DFT results

corundum-type gallium oxide, Pd_Ga center | r2SCAN meta-GGA (remark: this charge state isn't settled) | Bader charge of the Pd atom (defect charge +2) 1.59 e